Calculated properties

Calculations on the H₄Na₂Pd(101) surface (No. 139) (t_film = 12.3 Å) with DFT-LDA yield a computed Eg (direct) of 2.360 eV.

Calculations on GeHf₂O₈Si (No. 119) with MS2 yield a mixing enthalpy with respect to I41/amd HfSiO₄ and I41/amd HfGeO₄ of 6.273 meV per atom.

Calculations on a (001)-oriented film of O₄Sr₂Tc (~13 Å thick, outermost Sr replaced by Pb) with TM yield a mean density of states in a window of roughly ±0.2 eV centred on EF of 0.351 states/eV per atom.

Calculations on a neutral Zr-on-Pd antisite (8-fold site) in Mg3ZrPd4 (P4/mmm) (32-atom cell, from the pure elements) with MACE-MPA-0 (machine-learned potential) yield an E_f of 2.80 eV.

With DFT (PBEsol), we obtain for C₃Si₂Ti (No. 156) a bulk modulus K of 200 GPa.

With r2SCAN meta-GGA, we obtain for a niobium-on-zirconium substitution in BI₁₂Zr₆ (No. 148) (1 of 12 replaced) a lattice parameter a of 14.81 Å, a lattice constant c of 10.28 Å, an average distance from the impurity site to its closest neighbour of 2.241 Å and a volume change per atom of 0.109 %.

Calculations on the Cl₃Pu(0001) surface (No. 176) (t_film = 8.3 Å) with DFT (PBEsol) yield a surface energy of 0.18 J/m².

Calculations on neutral antisite sulfur on the selenium sublattice in Pb₄S₃Se (No. 42) (32-atom simulation cell, with respect to the elemental phases) with r2SCAN meta-GGA (remark: doubtful: it includes the strain energy of another functional's geometry) yield an E_f of -0.13 eV.

Calculations on Rh4NiSi2 (R-3m) with HSE06 hybrid DFT yield a computed band gap Eg of 0.00 eV.

With DFT (PBEsol), we obtain for a neutral Al vacancy in Ag2GaAlSe4 (I-4) (32-atom cell, from the pure elements) an E_f of 3.93 eV.

Calculations on neutral antisite tellurium on the selenium sublattice (site 2 of 3) in CdHg₄Se₃Te₂ (No. 8) (30-site supercell) with r2SCAN meta-GGA yield a mean radial displacement of the defect's first coordination shell (positive outward) of 0.121 Å and a maximum host-atom displacement of 0.133 Å.

Calculations on Cu₃Ga₉InLa₆Zn₁₁ (No. 3) with optPBE-vdW (remark: doubtful: the average over energy may be far from the value at the Fermi level itself, and can even change the other way) yield a mean density of states in a window of roughly ±0.4 eV centred on EF of 0.438 states/eV per atom.

With r²SCAN0, we obtain for Be₃Te₄Zn (No. 215) a computed largest energy gap near the Fermi level of 3.566 eV and a computed HOMO-LUMO energy gap ΔEHL of 3.566 eV.

With DFT (PBEsol), we obtain for the Co₇Cu(100) surface (No. 44) (t_film = 4.9 Å) a magnetization M of 1.54 μB per atom.

With r2SCAN meta-GGA, we obtain for the BPdPt₂(110) surface (No. 63) (t_film = 9.7 Å) a mean distance to the closest neighbouring atom of 2.171 Å, a film thickness (nucleus to nucleus) of 8.445 Å and a shortest interatomic distance d_min of 2.103 Å.

Calculations on CdSeO4 (Pmn21) with LAK yield a computed band gap Eg of 2.99 eV.

Calculations on the PSZr(100) surface (No. 129) (t_film = 8.9 Å) with mBEEF (remark: doubtful: it includes the strain energy of another functional's geometry) yield a surface energy of 1.02 J/m².

With rMS-RPBEl, we obtain for a germanium-on-aluminum substitution in Al₄BaZn₃ (No. 123) (1 of 16 replaced) (remark: doubtful: it includes the strain energy of another functional's geometry) a ΔE_sub of -0.07 eV.

Calculations on an arsenic-on-germanium substitution in C38-type AlGeMn (1 of 8 replaced) with DFT (PBEsol) yield a ΔE_sub of 0.07 eV.

Calculations on the (0001) surface of NiCu2 (P-3m1) (12.2 Å film) with r²SCAN+rVV10 yield a mean density of states in a window of roughly ±0.2 eV centred on EF of 0.568 states/eV per atom.

Calculations on the CrS₃Sb(001) surface (No. 62) (t_film = 18.8 Å) with mBEEF yield a conduction band minimum below the vacuum level of 4.39 eV.

With PET-OMAD-S (machine-learned potential), we obtain for Ag₂HfS₂Te (No. 12) a formation energy per atom of -0.65 eV per atom.

With PET-OMAD-S (machine-learned potential), we obtain for Ge₄S₃Sn₃Te₄ (No. 8) a formation energy per atom of -0.23 eV per atom.

With DFT-LDA, we obtain for an isolated sheet of Ge₂I₆Sr a conduction band minimum below the vacuum level of 3.95 eV.

With HSE06 hybrid DFT, we obtain for an yttrium-on-molybdenum substitution in D019 Ir₃Mo (1 of 6 replaced) a mean density of states in a window of roughly ±0.4 eV centred on EF of 0.417 states/eV per atom.

Calculations on the Co₂CuPt₂(110) surface (No. 44) (t_film = 4.3 Å) with DFT (PBEsol) yield a surface energy of 1.92 J/m².

With r2SCAN meta-GGA, we obtain for a sodium-on-cadmium substitution in AgAlCdTe₃ (No. 8) (1 of 6 replaced) a ΔE_sub of -0.21 eV.

With r2SCAN meta-GGA, we obtain for Ni substituting for Pd in HfZr2Pd (P4/mmm) (1 in 8) a lattice parameter a of 3.270 Å, a lattice constant c of 7.609 Å, an average distance from the dopant site to its 8 nearest neighbors of 2.851 Å and a volume change per atom of -0.615 %.

With DFT (PBEsol), we obtain for the Bi₂CaIn₂Sn(110) surface (No. 26) (t_film = 8.5 Å) a mean distance to the closest neighbouring atom of 3.068 Å, a film thickness (nucleus to nucleus) of 8.635 Å and a shortest interatomic distance d_min of 2.997 Å.

Calculations on a neutral Sr interstitial in Sr3Pd4Sb4 (Immm) (33-atom cell) with DFT (PBEsol) yield a mean density of states in a window of roughly ±0.4 eV centred on EF of 0.445 states/eV per atom.

Calculations on CaCuO₂ (No. 65) with v2-sregTM yield a mean density of states in a window of roughly ±0.2 eV centred on EF of 0.220 states/eV per atom.

Calculations on the Au₄InMgSc₂(112̄0) surface (No. 166) (t_film = 7.0 Å) with AM05 yield a computed band gap Eg of 0.00 eV.